DFT results

Task: estimate the r²SCAN with HSE06 band edges result for Sb_{Al} in Al7BN8 [Cm, No. 8] (atomically ordered alloy, substitution at the 4b Wyckoff site, 4 neighbouring N atoms, average site–N distance 1.90 Å) (remark: a charge may not be stable; the carriers may be the host's own; the host's gap may be too narrow).
Answer: (-3/-2) defect level above the top of the valence band 5.07 eV and (-3/-2) defect level below the bottom of the conduction band 0.02 eV

Q: What does ωB97M-V//ωB97X-D3(BJ) give for the gas-phase dissociation ScH(vinyl)2⁺ (rearranged) → Sc(vinyl)2⁺ + H (remark: not checked against measurements)?
A: The ΔE of dissociation at 0 K is 2.87 eV.

Q: What does CCSD(T)//ωB97X-D3(BJ) give for gaseous BH3(AsH3) (name: (arsine)trihydridoboron) (remark: not checked against measurements)?
A: The vertical ionization potential is 11.20 eV, the adiabatic ionization energy is 9.56 eV, the adiabatic electron affinity (AEA) with the anion as a loose complex of fragments is 0.39 eV and the VDE of the anionic complex of weakly interacting fragments is 2.58 eV.

Task: estimate the r²SCAN result for an O atom (neighbours Zn at 1.99 Å (which has 4 O), Zn at 2.01 Å (4 O), In at 2.13 Å (6 O), In at 2.24 Å (5 O); 3.48 Å from the defect) at an O vacancy holding one H (charge 0; as H on metal; the missing O was bonded to 2 In, 1 Ga and 1 Zn; nearest metals In at 1.7 Å, In at 1.8 Å, Ga at 2.5 Å, Zn at 2.6 Å and Zn at 3.2 Å) in a-In–Ga–Zn–O with cation ratio In:Ga:Zn = 2:1:3 (remark: not checked against measurements; a learned potential made the glass; this form is never the stable one in HSE06).
Answer: Fermi contact coupling A_iso of ¹⁷O -26.4 MHz, principal ¹⁷O hyperfine coupling constant of smallest magnitude -16.8 MHz, principal ¹⁷O HFCC (middle in magnitude) -16.9 MHz and ¹⁷O HFC tensor principal value of greatest magnitude -45.4 MHz

Task: estimate the r²SCAN+rVV10 result for CH3 on clean RuAl(110) (coverage 1.00 × 10¹⁴ cm⁻², molecular state) (remark: this method missed its lab check).
Answer: adsorption energy E_ads (negative = exothermic) -2.17 eV

Task: estimate the PBEsol ΔSCF on r²SCAN+rVV10 geometries result for an O atom (in C9H21O3Ti; bonded to C and Ti; one of 3 alike) of the adsorbed product of the step N-H* + Ti(OiPr)4 → N-Ti(OiPr)3* + iPrOH on β-Si3N4(0001) with 6.0 NH2 and 6.0 NH per nm² (coverage 0.67 per nm²) (remark: its lab check passed, but had no case like this; the product may have lower forms).
Answer: O 1s BE (vs. E_vac of the adsorbate-free surface, one-point calibration to experiment) 535.51 eV

Task: estimate the RPBE at r²SCAN's lattice result for the C_{Si}–C_{O} pair in alpha-quartz O2Si (C1 geometry, q = +1).
Answer: average C–O bond length (2 bonds) for the defect C atom closer to its nearest O 1.295 Å and C–O bond length (3rd shortest at the defect) 1.350 Å

Task: estimate the optB88-vdW//rev-vdW-DF2 result for CH3CH2CH2C adsorbed on Al/Rh-terminated RhAl(110) (remark: the same calculation in rev-vdW-DF2 missed its lab check).
Answer: formation energy with CH4(g) and H2(g) as reference states 3.34 eV

Q: What does GGA-PBEsol give for ZrO2 in the tetragonal P42/nmc structure with Sc replacing 6.25% of the cations, charge-balanced by vacancies on 1.56% of the O sites (lattice-matched to the polar phase's (111) plane under -2% biaxial strain, own minimum-energy orientation, cation disorder from a single Zr30Sc2O63 SQS) (remark: not checked against measurements)?
A: The average ion-clamped dielectric constant ε∞ is 5.51.

Task: estimate the r²SCAN + SOC result for Cs5Hg19 [I4/m, No. 87] (r2SCAN-relaxed structure).
Answer: resistivity–mean free path product for transport along a, constant-λ approximation 40.5 ×10⁻¹⁶ Ω m², ρ₀λ product along c (constant mean free path approximation) 81.4 ×10⁻¹⁶ Ω m² and ρ×λ figure of merit (constant mean free path, from the isotropic average of the conductivity tensor) 48.6 ×10⁻¹⁶ Ω m²

Q: What does transition-state theory on r²SCAN+rVV10 give for (2,4-dimethylpentadienyl)(ethylcyclopentadienyl)ruthenium adsorbed on a full inhibitor layer of (dimethylamino)trimethylsilane (bound by SiMe3(NMe2) → SiC5H14N* + ½ H2; 1.9 per nm²), less one molecule per cell, on Ru (0001), bare (surface cell area 1.57 nm², p = 10 Pa) (remark: not checked against measurements; with estimated vibrations)?
A: The log10 of the equilibrium fractional coverage by the intact molecule at 250 °C, ignoring reactions is -2.0.

Q: What does RPBE at r²SCAN's lattice give for the C_{i}–Ge_{Si} pair in diamond cubic Si [Fd-3m, No. 227] (defect charge -1, Cs point symmetry)?
A: The average C–Si bond length (3 bonds of the defect C, 64-site supercell, single k-point) is 1.793 Å.

Task: estimate the scalar-relativistic r²SCAN result for an isolated pair of neutral Br and Tc atoms (lowest electronic state found, spin-unrestricted).
Answer: expectation value of S² at a separation of 0.3 Å 2.02, expectation value of S² at a separation of 0.35 Å 0.00, expectation value of S² at a separation of 0.4 Å 0.00, expectation value of S² at a separation of 0.45 Å 0.00, expectation value of S² at a separation of 0.5 Å 2.01 and expectation value of S² at a separation of 0.6 Å 2.01

Q: What does r²SCAN give for interstitial C near the interface of SiO2 on the polar faces of 4H-SiC (2.1 Å into the amorphous SiO2 from interface 1, the Si face, (0001), of 4H-SiC against SiO2, bonded to 1 O at charge +2, bonded to 1 H + 1 O + 1 Si at charge -1, Fermi level at the VBM of 4H-SiC, against graphite) (remark: one site in one model; probably a metastable form; the defect moves or rebonds away from this site; not checked against measurements)?
A: The ΔEf, charge state +1 is 2.82 eV.

Task: estimate the PBE0-D3(BJ)/SMD//B3LYP-D4 with 12 explicit outer waters result for the aqueous equilibrium [CrO2(O2)(H2O)] ⇌ [CrO2(O2)(OH)]⁻ + H⁺ (ligand, in any protonation state: peroxide) (remark: the same calculation in ωB97M-V/SMD missed its lab check; the method's mean absolute error on like measurements is 2.2 log units).
Answer: pKa (25 °C) 2.0

Task: estimate the CCSD(T)//PBE0-D3(BJ) result for the gas-phase reaction InH2(iBu) → InH + isobutane (remark: not checked against measurements).
Answer: molar enthalpy of reaction, Δ_rH_m, at 298 K -32.7 kJ mol⁻¹